DFT results

We ran HSE on Ca2NbO4 in I4/mmm, #139 and found that its formation enthalpy is -2.79 eV per atom.

We ran GGA-PBEsol on CoHfF6 in R-3, #148 and found that its formation enthalpy is -2.98 eV per atom.

We ran GGA-PBEsol on TiSn2TaO6 in Fm-3m, #225 and found that its formation enthalpy is -2.21 eV per atom.

When Au2CdSiSe4 in Pmn21 is calculated with M05, the calculated direct band gap is 2.974 eV and the median photon energy hν for optical transitions is 6.383 eV.

When Li2YScS4 in P2/m, #10 is calculated with r²SCAN, the Debye temperature from elastic constants is 428.3 K.

When Sr3MgFe2O9 in P-3m1, #164 (biaxially strained by -4.5% in the (0001) plane) is calculated with r²SCAN (remark: doubtful), the calculated bandgap is 0.67 eV.

We ran rVV10 on C4H6I2N2Zn in Cmcm, #63 (at p = 2 GPa) and found that its calculated bandgap is 3.42 eV.

When Ge6SnSSe6 in R3m, #160 is calculated with MACE-MPA-0 (machine-learned potential), the lowest q = 0 optical phonon frequency ν_opt (minus sign if imaginary) is 23.78 1/cm.

When N in P-1, #2 ([010] axis strained by +1.5%, remaining dimensions unchanged) is calculated with rev-vdW-DF2, the avg. NN distance r_NN is 1.111 angstrom, the minimum first-shell coordination distance d_min of N is 1.111 angstrom and the longest N bond length in the first coordination shell is 1.111 angstrom.

We ran r²SCAN on RbSmO2 in R-3m, #166 (ε_[0001] = +1.5%, uniaxial) and found that its magnetization M is 1.25 μ_B/atom.

When InGa6N7 in R3m, #160 (ε_[1-100] = -0.5%, uniaxial) is calculated with r²SCAN, the hole effective mass (harmonic mean over directions) is 0.625 m_0, the ΔE vs. the undeformed cell is 0.277 meV/atom and the uniaxial stress (tension positive) is -1.289 GPa.

When V5AlC2 in Immm, #71 is calculated with GGA-PBEsol, the Debye temperature from elastic constants is 644.7 K.

When ordered Cd0.75Hg0.25S in Pmm2, #25 is calculated with M11-L, the calculated bandgap is 1.03 eV.

When CsNa2Mn2F7 in I4/mmm, #139 is calculated with r²SCAN, the maximum local spin moment is 4.590 μ_B.

We ran LAK on ordered CdSe0.6Te0.4 in C2/m, #12 (at p = 1.5 GPa) and found that its near-Fermi-level density of states (DOS, window half-width ≈ 0.2 eV) is 0.101 states/eV per atom.

When LiTiPtGa in F-43m is calculated with GGA-PBEsol, the electron effective mass is 0.75 m_0.

When tetragonal scheelite BiVO4 (ε_[001] = -1%, uniaxial) is calculated with GGA-PBEsol, the hole effective mass (harmonic mean over directions) is 1.127 m_0, the ΔE vs. the undeformed cell is 0.487 meV/atom and the uniaxial stress (tension positive) is -1.254 GPa.

We ran PET-OMAD-S (machine-learned potential) on AgSnSb in P3m1 and found that its formation enthalpy is 0.09 eV per atom.

We ran HSE on HgPbZn8Se6Te4 in C2, #5 and found that its calculated bandgap is 1.22 eV.

We ran GGA-PBEsol on Sr2CaBi2 in Cmc2_1, #36 (biaxially strained by +1% in the (001) plane) and found that its atomic volume is 36.7 Å3/atom.

When a 2D slab of TiOCl is calculated with GGA-PBEsol, the calculated bandgap is 0.00 eV.

When WVSi3C5 in P3m1 is calculated with r²SCAN, the atomic volume is 11.1 Å3/atom.

When V3SSe5 in Cm is calculated with r2SCAN+D3(BJ), the maximum local spin moment is 1.120 μ_B.

We ran GGA-PBEsol on Al4ZrTi2O12 in R-3, #148 (ε_[11-20] = +1.5%, uniaxial) (remark: doubtful) and found that its electron effective mass is 2.46 m_0.